## Ti(NH2)F3* → Ti(NH2)F2* + F* on N/Ti-terminated TiN(100)
r2SCAN+rVV10//rev-vdW-DF2 results
remark: this method puts whole depositions too far uphill
reaction energy (each species adsorbed separately): 1.29 eV

## amorphous indium-zinc oxide (1:5 In:Zn), In atom (bonded to 5 O; 3.55 Å from the defect) at interstitial H (charge -1; as H on metal; nearest metals Zn at 1.6 Å, Zn at 1.7 Å, Zn at 2.7 Å, Zn at 2.7 Å and Zn at 2.8 Å)
r2SCAN meta-GGA results
remark: not checked against measurements; a learned potential made the glass; usually not the lowest form at this charge; without the cell's charged background, about 0.2 eV higher per unit of positive charge; with the core hole its sign may differ
initial-state In 1s binding-energy shift (relative to its element's mean in the defect-free film): 0.13 eV
initial-state In 1s binding-energy shift (relative to the same atom without the defect): -0.27 eV

## amorphous mixed oxide of indium, gallium and zinc in the atomic proportions 1:1:2, In atom (bonded to 4 O; to 5 O without the defect; 2.13 Å from the defect) at an O vacancy (charge 0; the missing O was bonded to 2 In and 2 Zn; nearest metals Zn at 1.7 Å, In at 2.0 Å, In at 2.1 Å, Zn at 2.4 Å and In at 3.2 Å)
LAK on r2SCAN geometries results
remark: such values missed their lab check, which had only other elements; a learned potential made the glass
quadrupole coupling C_Q of ¹¹⁵In: -178 MHz

## amorphous InGaZnO4 of low density (5.53 g/cm³), O atom (bonded to 2 In and 1 Zn; 1.83 Å from the defect) at an O vacancy holding one H (charge +1; as H on metal; the missing O was bonded to 3 In and 1 Zn; nearest metals In at 1.8 Å, In at 2.5 Å, In at 2.8 Å, In at 2.9 Å and Zn at 3.0 Å)
HSE06 on r2SCAN geometries results
remark: such values missed their lab check; a learned potential made the glass
quadrupole coupling C_Q of ¹⁷O: 5.13 MHz

## reaction Ru(tmm)(CO)3* + O* → Ru(CH2C(CH)CH2)(CO)3* + OH* on Ru(0001) precovered with 5.0 O per nm², 1.59 nm² cell, tmm: trimethylenemethane
r2SCAN+rVV10//rev-vdW-DF2 results
remark: the same calculation in rev-vdW-DF2 missed its lab check on clean surfaces' barriers
activation barrier from the separately adsorbed reactants: 1.55 eV

## ScAl7N8 (space group Cm), As on Al's site, an ordered alloy, on the 2a site with 4 N neighbours at a mean 1.91 Å
HSE06 hybrid DFT results
remark: the host's gap may be too narrow
transition level above valence band (+2/0): 3.01 eV
transition level below conduction band (+2/0): 2.36 eV
transition level above valence band (0/-2): 4.23 eV
transition level below conduction band (0/-2): 1.15 eV

## Zn-O bond cleavage in Zn(OH)(H2O)2-OSn(OH)3 (a cluster model for In, Ga, Zn or Sn oxides such as IGZO or ITO) by OH⁻ in aqueous solution, 3 further explicit waters, etchant at 1 mol/L, hydrolysis
ωB97M-V/SMD//B3LYP-D4 results
remark: this method missed its lab check; the metal has fewer neighbors than in many solids, so may react far more easily than its film; the metal may hold too few waters; ωB97M-V's barriers on metals are below measured ones; forms with a further bridge, which can be much lower, were left out
gas-phase electronic part of the Gibbs energy barrier at 25 °C: 14.8 kJ/mol
continuum solvation part of the Gibbs energy barrier at 25 °C: 37.8 kJ/mol
zero-point part of the Gibbs energy barrier at 25 °C: 4.0 kJ/mol
thermal enthalpy part of the Gibbs energy barrier at 25 °C: -3.3 kJ/mol
entropic (-TΔS) part of the Gibbs energy barrier at 25 °C: 6.4 kJ/mol

## Si–Si bond scission by HF2⁻ in water for the silicon model cluster SiH2F–SiH3, 3 further explicit waters, etchant at 1 mol/L, associative path
ωB97M-V/SMD//B3LYP-D4 results
remark: this method missed its lab check
electronic energy of the reactant complex relative to the separated reactants: -28.2 kJ/mol
electronic energy of the first intermediate relative to the separated reactants (adduct): -53.2 kJ/mol
electronic energy of the second transition state relative to the separated reactants (Si-Si breaks): 15.6 kJ/mol
electronic energy of the second intermediate relative to the separated reactants (with the bond broken and a new group on the center): 8.8 kJ/mol
electronic energy of the third transition state relative to the separated reactants (Si-F forms and H transfer): 10.7 kJ/mol
electronic energy of the third intermediate relative to the separated reactants (with the bond broken and a new group on the center): -17.6 kJ/mol

## amorphous indium-gallium oxide (1:2 In:Ga), Ga atom (bonded to 4 O; 3.27 Å from the defect) at an O vacancy (charge 0; the missing O was bonded to 4 In; nearest metals In at 1.9 Å, In at 2.1 Å, In at 2.2 Å, Ga at 3.3 Å and In at 3.6 Å)
HSE06 on r2SCAN geometries results
remark: such values missed their lab check; a learned potential made the glass
quadrupole coupling C_Q of ⁷¹Ga: 5.2 MHz

## clean GaAs(111)B-2×2, reaction Al(CH3)3(g) → Al(CH3)2* + CH3* (dissociative adsorption) at two atoms of one trimer (bare As and bare As), 1.66 nm² cell
rev-vdW-DF2//r2SCAN+rVV10 results
remark: r2SCAN+rVV10 missed its lab check on barriers
activation barrier (from the adsorbed state): 1.41 eV
transition-state energy (relative to the separated reactants): 0.88 eV
reverse barrier: 1.57 eV
overall barrier (largest rise from any state to a later one): 1.41 eV

## gas-phase reaction GaCl2(NEtMe) → GaHCl2 + MeN=CHMe
r2SCAN-D4//PBE0-D3(BJ) results
remark: not checked against measurements
activation enthalpy at 298 K (one step): 148.2 kJ/mol

## two-atom system of uncharged He and Bi in free space, lowest electronic state found, relative to the separate atoms
scalar-relativistic r2SCAN results
remark: not checked against measurements; lacks spin-orbit coupling, which matters here
interaction energy (0.6 Å apart): 176.6 eV
interaction energy (0.7 Å apart): 109.8 eV
interaction energy (0.8 Å apart): 70.23 eV
interaction energy (0.9 Å apart): 45.45 eV
interaction energy (1 Å apart): 29.70 eV
interaction energy (1.1 Å apart): 19.65 eV

## Hf2Si2O5N2 (amorphous), reaction Si-O + H2O → Si-OH + H-O of one molecule with one Si-O bond, at one 1.64 Å bond picked for a low transition state, with the attacked Si bonded to 3 O and 1 N, and the leaving O to 1 Si and 2 Hf at angles of 90° and 138° to the bond, in the product
r2SCAN+rVV10 results
remark: a learned potential made the glass; other bonds change too; the attacked bond doesn't fully break
Bader charge of the attacked Si: 3.20 e
Bader charge of the leaving O: -1.44 e
Bader charge of the molecule's O: -1.40 e
Bader charge of the transferred H: 0.65 e

## single rhodium adatom on a pseudomorphic copper monolayer on rhodium (111)
DFT (PBEsol) results
remark: not checked against measurements; the added element's arrangement is assumed
hopping diffusion barrier in the easiest direction: 0.107 eV
barrier for exchange with a surface atom: 0.120 eV

## W(110) (clean surface), reaction Mo(PhEt)2 → C16H19Mo* + H* (by C-H scission; Mo(PhEt)2 = bis(ethylbenzene)molybdenum) at a full inhibitor layer of bis(dimethylamino)dimethylsilane (bound by SiMe2(NMe2)2 → SiC4H12N* + C2H6N*; 1.3 per nm²), less one molecule per cell,, 1.48 nm² cell
optB88-vdW//r2SCAN+rVV10 results
remark: not checked against measurements; a structure isn't fully relaxed
transition-state energy (relative to the separated reactants): -1.73 eV
shift of the transition-state energy by the inhibitor (inhibited less uninhibited surface, each at its best site): 1.16 eV
reaction energy (from the separated reactants to the adsorbed products): -2.75 eV

## amorphous In-Ga-Zn oxide (In:Ga:Zn = 1:2:1), Ga atom (bonded to 5 O; to 4 O without the defect; 3.29 Å from the defect) at interstitial H (charge -1; as a hydroxyl; nearest metals In at 2.6 Å, Ga at 2.6 Å, In at 2.6 Å, Ga at 2.9 Å and Ga at 3.3 Å)
HSE06 on r2SCAN geometries results
remark: such values missed their lab check; a learned potential made the glass; metals trap two of the electrons, and in HSE06 such forms are almost never as stable as charge +1; includes a lasting rearrangement of the glass
quadrupole coupling C_Q of ⁷¹Ga: -14.2 MHz